LaRhPdSnSb in P4/nmm by r²SCAN -> wavelength of the dip in reflectivity 390 nm, dip reflectance 33 %
Ti₅Sn₂C₃ (titanium tin carbide) in R3̄m by r²SCAN -> wavelength of the dip in reflectivity 400 nm, dip reflectance 44 %
La-Mn-Ga compound La₂MnGa₆ in Fm3̄m by r²SCAN -> wavelength of the dip in reflectivity 570 nm, dip reflectance 53 %
Ca2PtGe in P21/m by r²SCAN -> wavelength of the dip in reflectivity 440 nm, dip reflectance 29 %
Rb-Na-Au compound Rb₃Na₄Au₄ in Immm by r²SCAN -> wavelength of the dip in reflectivity 400 nm, dip reflectance 11 %
tetragonal pentamolybdenum trisilicide by r²SCAN -> wavelength of the dip in reflectivity 540 nm, dip reflectance 52 %
Ni-Al compound NiAl₂ in I4/mmm by r²SCAN -> wavelength of the dip in reflectivity 480 nm, dip reflectance 32 %
Sc-Zn-Ga compound Sc₃Zn₉Ga₂ in Immm by r²SCAN -> wavelength of the dip in reflectivity 450 nm, dip reflectance 49 %
EuNi₂Ge₂ (europium nickel germanide) in I4/mmm by r²SCAN -> wavelength of the dip in reflectivity 520 nm, dip reflectance 36 %
Ca-Pd-Sn compound CaPdSn in Pnma by r²SCAN -> wavelength of the dip in reflectivity 560 nm, dip reflectance 41 %
Sc-Ir-Pt compound Sc₄Ir₃Pt in R3̄m by r²SCAN -> wavelength of the dip in reflectivity 470 nm, dip reflectance 26 %
Sc-Mg-Pd compound Sc₃Mg₂Pd₄ in P3̄m1 by r²SCAN -> wavelength of the dip in reflectivity 410 nm, dip reflectance 39 %
Y₃Au₄Si₄ (yttrium gold silicide) in Immm by r²SCAN -> wavelength of the dip in reflectivity 400 nm, dip reflectance 49 %
Cu1 In1 S1 Se2 Ti1 in Cmcm by r²SCAN -> wavelength of the dip in reflectivity 420 nm, dip reflectance 34 %
Mn-Ga compound Mn₂Ga₅ in P4/mbm by r²SCAN -> wavelength of the dip in reflectivity 420 nm, dip reflectance 48 %
TiCo2Cu in Fm-3m by r²SCAN -> wavelength of the dip in reflectivity 630 nm, dip reflectance 50 %